[HSE06] Al vacancy near the SiO2/Al0.25Ga0.75N interface, polar faces of Al0.25Ga0.75N, 5.9 Å deep in Al0.25Ga0.75N, measured from interface 1 (metal-polar (0001) face of Al0.25Ga0.75N against SiO2), 4 N neighbours (remark: one site in one model; the defect moves or rebonds away from this site; this method missed its lab check): isotropic hyperfine coupling constant A_iso of the 14N nucleus with the most spin density, charge state +4 = 28.5 MHz
[r²SCAN+rVV10//rev-vdW-DF2] cyclic surface species cyclo[C(CC)CHCHCHCH] on the mixed aluminum/ruthenium-terminated RuAl(110) face (remark: the same calculation in rev-vdW-DF2 missed its lab check; the slab's lower magnetic state isn't used): E_form using CH4 gas and H2 gas as references = 8.15 eV
[rev-vdW-DF2 on r²SCAN+rVV10 geometries] amorphous-phase SnO2, reaction Sn-O + NH3 → Sn-NH2 + H-O of one molecule with one Sn-O bond, attack on Sn bonded to 5 O, cleaving one typical 2.07 Å bond to O that links 3 Sn, at 113° and 128° to that bond (remark: the same calculation in r2SCAN+rVV10 missed its lab check on reaction energies; a learned potential made the glass; other bonds change too; the search is unsure in glasses with a metal; the attacked bond doesn't fully break; includes a lasting rearrangement of the glass): energy of the product minus that of the free molecule plus the empty glass = 2.45 eV
[ωB97X-D3(BJ)] gas-phase protolysis ScCp3 + CH3OH → Sc(CH3O)Cp2 + CpH: new Sc–O bond length in the first product = 1.90 Å, Mayer bond order (MBO) of the newly formed Sc–O bond in the first product = 0.91, Hirshfeld partial charge on the Sc atom of the first product = 0.49 e, new H–C bond length in the second product = 1.11 Å, BO_Mayer(H–C) of the new bond in product 2 = 0.92
[r2SCAN] polar orthorhombic (Pca21) Hf0.25Zr0.75O2 with Si on 3.12% of the cation sites, stress-free, one quasi-random Zr24Hf7SiO64 cell, uniform polarization reversal with the polar and spacer layers swapping roles (remark: not checked against measurements): total energy change on polarization reversal with the dopant configuration frozen = 0.7 meV per formula unit, c-axis spontaneous polarization, half the polarization change on switching = 45.4 μC/cm²
[r²SCAN with HSE06 band edges] ScAl7N8 in Cm, Li on Al's site, an ordered alloy, on the 2a site with 4 N neighbours at a mean 1.91 Å, with the pure elements as reservoirs (remark: a lower state may be missing; not checked against measurements): formation energy ΔEf with the Fermi level at the center of the bandgap = 3.70 eV, preferred defect charge q with the electron chemical potential at mid-gap = -2 e
[r2SCAN] 4H-SiC in P63mc, As on Si's site next to a vacancy of Si, in its lowest form at each charge (remark: not checked against measurements): relaxation volume at charge -3, Fermi level at the top of the valence band = 7.2 Å3, defect relaxation volume in charge state -3 at EF = E_CBM = 6.1 Å3, change in formation energy per unit tensile biaxial strain in the (001) plane for charge state -3 with the Fermi level at the valence band maximum = -110 meV/%, minimum ∂E_form/∂ε over orientations, uniaxial tension along [100] with lateral relaxation, charge state -3, Fermi level at Ev = -48 meV/%, max ∂E_form/∂ε for [100] uniaxial stress, tension positive, maximum taken over orientations, charge state q = -3, εF = VBM = -42 meV/%
[r2SCAN] trimolybdenum silicide in No. 223, Sn diffusing by the vacancy mechanism, substitutional on the Mo site, paired with V_Mo (remark: not checked against measurements; an upper bound; activation energies built on it missed their lab check): migration energy along [010] = 3.51 eV, upper limit on the migration energy for diffusion in all three dimensions = 3.74 eV, highest transition-state energy among the impurity hops, referenced to the ground-state impurity–vacancy complex = 1.98 eV
[r²SCAN+rVV10] amorphous SiO2 with 4.1 OH per nm², band of the antisymmetric N-C stretch of CH3 bonded to N (mixed with the antisymmetric Si-O stretch of O bonded to two Si; the lower in wavenumber of 2 such; one mode per cell) at the reacting site after the step O-H* + SiMe2(NMe2)2 → O-SiMe(NMe2)2* + CH4, 1.5 nm² cell (remark: not checked against measurements; one small patch, and a learned potential made the glass; the product may have lower forms): integrated IR absorption intensity per cell, polarised along the surface normal = 110 km/mol
[harmonic transition-state theory on rev-vdW-DF2] MoO2Br2* → MoO2Br* + Br* on Mo(321) already carrying 16.2 × 10¹⁴ B adatoms/cm², supercell area of 1.11 nm² (remark: this method missed its lab check on clean surfaces' barriers; the search may have missed a lower arrangement of the layer; may be too fast, as any rise to the separated fragments isn't counted): log10 of the reaction probability per incident gas molecule at 300 °C = 0.0
[r2SCAN] silicon in No. 194, decohesion between adjacent (0001) planes, hexagonal-diamond structure, cut between atomic planes 2.37 Å apart, reconstructed in a cell of 3.83 × 6.63 Å (remark: not checked against measurements; may depend on the slab's thickness): relaxed work of separation W_sep for the lowest-energy structure found with r2SCAN (both surfaces combined) = 2.95 J m⁻²
[LAK ΔSCF on r²SCAN geometries] amorphous In-Ga-Zn oxide (In:Ga:Zn = 1:2:1), Ga atom (neighbours O at 1.82, 1.87, 1.99, 2.01 and 2.03 Å; nearest metal In at 3.12 Å; 2.8 Å from the defect) at interstitial H (charge +1; as a hydroxyl; nearest metals Zn at 2.3 Å, In at 2.4 Å, Ga at 2.6 Å, In at 2.6 Å and Ga at 2.8 Å) (remark: not checked against measurements; a learned potential made the glass; without the cell's charged background, about 0.2 eV higher per unit of positive charge): core-electron binding energy shift ΔCEBE of Ga 2p from the Ga mean in the defect-free film = 0.10 eV